* HfZr [P-6m2], (11-20) surface, 8.0 Å film: PBE (remark: doubtful) D(E) averaged from about 0.2 eV below to about 0.2 eV above EF 0.940 states/eV per atom
* petříčekite (CuSe2), (100)-oriented surface, t_film = 12.4 Å: PBE+D3(BJ) D(E) averaged from about 0.2 eV below to about 0.2 eV above EF 0.482 states/eV per atom
* AgCu [P4/nmm], (001) surface, 14.3 Å film: PBEsol D(E) averaged from about 0.2 eV below to about 0.2 eV above EF 0.305 states/eV per atom
* 1T-Se2Ti [P-3m1], sheet, 4-layer slab: LDA D(E) averaged from about 0.2 eV below to about 0.2 eV above EF 0.330 states/eV per atom
* γ-CuTi: PBE D(E) averaged from about 0.2 eV below to about 0.2 eV above EF 0.623 states/eV per atom, avg. Fermi velocity vF 3.785 10⁵ m/s
* AsClCuSc [R3m]: optB88-vdW D(E) averaged from about 0.2 eV below to about 0.2 eV above EF 0.929 states/eV per atom, avg. Fermi velocity vF 2.307 10⁵ m/s
* In2Te3 [R-3m]: PBE+D3(BJ) D(E) averaged from about 0.2 eV below to about 0.2 eV above EF 0.268 states/eV per atom
* CoPd [R-3m], (10-10)-oriented surface, t_film = 6.1 Å: PBEsol D(E) averaged from about 0.2 eV below to about 0.2 eV above EF 1.204 states/eV per atom, spin polarization P close to the Fermi level -75.65 %, largest single-site spin moment (m_max) 2.010 Bohr magnetons